Formula; System; Method; Remark; Result
amorphous In-Ga oxide (In:Ga = 1:2); "O atom (neighbours Ga at 2.09 Å (which has 5 O), In at 2.15 Å (5 O), In at 2.18 Å (6 O), In at 2.23 Å (6 O); 2.95 Å from the defect) at interstitial H (charge -1; as H on metal; nearest metals In at 1.9 Å, In at 2.0 Å, Ga at 3.2 Å, Ga at 3.2 Å and In at 3.5 Å)"; LAK ΔSCF on r2SCAN geometries; "not checked against measurements; a learned potential made the glass; usually not the lowest form at this charge; includes a lasting rearrangement of the glass; without the cell's charged background, about 0.2 eV higher per unit of positive charge"; ΔE_B(O 1s) with respect to the pristine-film O average 0.02 eV
Al2O3/Si(001) stack; "O atom (bonded to 3 Al at 1.79 to 1.85 Å; 2.3 Å from the defect's centre; 2.7 Å into the amorphous Al2O3 from the interface) at an O vacancy (charge +2; 2.8 Å into the amorphous Al2O3 from the interface) in a stack"; PBEsol ΔSCF on HSE06 geometries; "atoms' shifts narrowly missed their lab check; one small model of the interface; includes a wider rearrangement of the stack"; "defect-induced shift in the O 1s binding energy of the same atom 1.51 eV; contribution of initial-state effects to the oxygen 1s XPS shift compared with the same atom without the defect 1.50 eV; final-state (screening) contribution to the O 1s binding energy shift relative to the same atom in the defect-free structure 0.01 eV"